Calculated properties

polar Pca2₁ phase of ZrO2 with 3.12 cat.% Sr and compensating vacancies on 1.56% of O sites, (001) film at 0% biaxial strain, one quasi-random Zr31SrO63 cell, uniform polarization reversal with the polar and spacer layers swapping roles
functional: DFT-LDA
remark: not checked against measurements
polarization reversal barrier: 44.1 meV per formula unit
energy difference between the reversed and initial states at fixed dopant positions: 22.4 meV per formula unit
half of the polarisation reversal 2P_s along the c-axis: 51.4 μC/cm2

wurtzite Al0.75Sc0.25N with Ca on 12.5% of the cation sites and compensating vacancies on 4.17% of the N sites, stress-free, one quasi-random Al30Sc12Ca6N46 cell, uniform polarization reversal through the layered hexagonal structure
functional: r2SCAN+rVV10
remark: not checked against measurements; includes an atom's hop to another site
polarization reversal barrier: 88.0 meV per formula unit
energy difference between the reversed and initial states at fixed dopant positions: 21.4 meV per formula unit
half of the polarisation reversal 2P_s along the c-axis: 86.3 μC/cm2